compound & symmetry & functional & shear modulus μ [GPa] & Young's modulus of elasticity [GPa] \\
\hline
cubic Bi1 O1 Sr3 & Pm$\bar{3}$m, #221 & r2SCAN+rVV10 & 24 & 62 \\
aurostibite (gold diantimonide) & - & r²SCAN & 30 & 79 \\
olivine-type Mg$_{2}$SiS$_{4}$ & Pnma, #62 & r²SCAN & 33 & 85 \\
wolframite-type zinc molybdenum oxide & - & r2SCAN+U & 40 & 110 \\
trigonal In1 N1 O1 Zn1 & P3m1, #156 & r²SCAN & 47 & 127 \\
triclinic F11 Li4 O1 V3 & P1, #1 & r2SCAN+U & 36 & 91 \\
rhombohedral Ag3 P2 Rb3 & R$\bar{3}$m, #166 & r²SCAN & 10 & 27 \\
tetragonal C4 Nb4 Zr1 & I4/m, #87 & r²SCAN & 146 & 361 \\
carlfriesite (CaTe$_{3}$O$_{8}$) & - & r²SCAN & 46 & 112 \\
rhombohedral Ga2 Mg1 N2 & R$\bar{3}$m, #166 & r²SCAN & 108 & 262 \\
hexagonal Al9 B1 O18 Sr1 Zr1 & P6$_{3}$/m, #176 & r²SCAN & 130 & 324 \\
orthorhombic Hf1 N4 Ti2 & Cmcm, #63 & r²SCAN & 169 & 418 \\